Calculated properties

With DFT (LDA), we obtain for the (100) facet of Mg2CdZn2Se5 (magnesium cadmium zinc selenide) (space group No. 44) (d_slab = 6.2 Å) an ionization potential of 6.02 eV.
With hybrid DFT (HSE06), we obtain for neutral V_P (next to 1 Ga and 3 In) in In3GaP3As (space group No. 38) (32-site supercell, all Δμ = 0 relative to the elemental phases) (remark: doubtful: it includes the strain energy of another functional's geometry) a formation enthalpy of 2.92 eV.
With DFT (r2SCAN), we obtain for Ta_Hf (6-fold site) in Hf5Si4 (hafnium silicide) (space group No. 92) (1 of 20 replaced) an energy of substitution of 0.06 eV.
With DFT (r2SCAN), we obtain for a neutral N vacancy (site 4 of 5) in Ga3Al3N5P (space group Pm) (24-atom cell, from the pure elements) a formation enthalpy of 3.49 eV.
With hybrid DFT (HSE06), we obtain for LiAlSiGeO6 (space group No. 3) a calculated electronic band gap of 6.18 eV.
Calculations on the (010) facet of RbSr2TaO5 (rubidium strontium tantalum oxide) (space group No. 71) (d_slab = 12.5 Å) with MS-PBEl (remark: doubtful: it includes the strain energy of another functional's geometry) yield a surface energy σ of 0.93 J/m².
Calculations on Bi substituting for Mg in Mg2CdZn2Te5 (space group I-4m2) (1 in 6) with optB86b-vdW yield a net μ_spin per cell of 1 Bohr magnetons and a largest atomic spin magnetic moment of 0.366 Bohr magnetons.
Calculations on Sr4Cu4Si7Ge (space group No. 8) with DFT (PBEsol) yield a D(E) averaged from about 0.4 eV below to about 0.4 eV above E_F of 0.352 states/eV per atom and a SrCuSi2–SrCuGe2 mixing energy (Cmcm endmembers as reference) of -0.728 meV atom⁻¹.
With PET-OMat-S (machine-learned potential), we obtain for Al3In2P2Sb3 (space group Imm2) a bulk modulus K of 53 GPa.
With HSEsol, we obtain for the (010) facet of In2Ga2BAs5 (space group No. 8) (d_slab = 7.9 Å) an ionization potential of 5.34 eV.
Calculations on a neutral C interstitial in Nb5WC3 (space group P3m1) (36-atom cell) with hybrid DFT (HSE06) yield a D(E) averaged from about 0.4 eV below to about 0.4 eV above E_F of 0.275 states/eV per atom.
With r2SCAN-L, we obtain for the (010) facet of V5Ge (vanadium germanide) (space group No. 65) (d_slab = 18.4 Å) (remark: doubtful: it includes the strain energy of another functional's geometry) a surface energy σ of 3.01 J/m².
Calculations on Ge_C in AcCN2F (space group No. 11) (1 of 6 replaced) with hybrid DFT (HSE06) yield a lattice parameter a of 5.626 angstrom, a b lattice parameter of 4.129 angstrom, a c-axis lattice parameter of 6.714 angstrom, a mean dopant-site bond length (CN = 2) of 1.667 angstrom and a change in average atomic volume of 2.535 %.
With DFT (r2SCAN), we obtain for Ti3Rh3Pt3Cu2Pd (space group P-1) a transverse acoustic velocity v_T in polycrystalline form of 2.950 km s⁻¹ and an elastic-constant Debye temperature T_D of 406.1 K.
With DFT (r2SCAN), we obtain for the (100) facet of Cs4PtO4 (cesium platinum oxide) (space group No. 87) (d_slab = 8.5 Å) a CBM depth below vacuum of 1.78 eV.
Calculations on a free-standing 2D crystal of In3GaSe4 (indium gallium selenide) (space group No. 8) (thickness 1 layer) with HSE06+D3(BJ) (remark: doubtful) yield a CBM depth below vacuum of 3.99 eV.
With DFT (r2SCAN), we obtain for CuAgZnSnS4 (space group I-4) a V/N of 21.3 Å^3/atom.
Calculations on Ni10HgAu intermetallic (space group No. 12) with DFT (r2SCAN) (remark: doubtful) yield an enthalpy of formation of 0.12 eV/atom.
With DFT (r2SCAN), we obtain for C_O (site 3 of 3) in KBa3Nb4O12 (potassium barium niobium oxide) (space group No. 123) (1 of 24 replaced) a lattice parameter a of 5.784 angstrom, a c-axis lattice parameter of 8.154 angstrom, a mean dopant-site bond length (CN = 2) of 1.983 angstrom and a change in average atomic volume of 0.763 %.
With hybrid DFT (HSE06), we obtain for Li substituting for Pd in BaPdGa6 (space group P4/mmm) (1 in 4) a D(E) averaged from about 0.4 eV below to about 0.4 eV above E_F of 0.256 states/eV per atom.
Calculations on AsS2 (space group No. 164) with r2SCAN+D3(BJ) yield a calculated electronic band gap of 0.00 eV.
Calculations on the (001) surface of β-CsBiS2 (space group P21/c) (3.6 Å film) with hybrid DFT (HSE06) yield a CBM depth below vacuum of 1.92 eV.
With hybrid DFT (HSE06), we obtain for Pt_Au in Au2CuSn3 intermetallic (space group No. 63) (12.5% Pt-doped) a D(E) averaged from about 0.4 eV below to about 0.4 eV above E_F of 0.316 states/eV per atom.
With DFT (PBEsol), we obtain for the (100) facet of Ba6Mg2In intermetallic (space group No. 69) (d_slab = 9.1 Å) a surface energy σ of 0.41 J/m².